Calculated properties

1. amorphous Se38.1S26.4Sb24Ge11.5: a learned potential ρ_mass 4.268 g/cm^3, atomic number density ρ_0 33.77 atoms/nm³
2. amorphous HfO2-Lu2O3-ZrO2 (27.4 mol% Lu2O3 and 6.4 mol% ZrO2, balance HfO2): r²SCAN+rVV10 (remark: a learned potential made the glass) mass density ρ_m 9.119 g/cm^3, Young's modulus 139 GPa, ⟨CN_cation⟩ 6.24, mean bond distance 2.165 Å, formation energy -3.75 eV atom⁻¹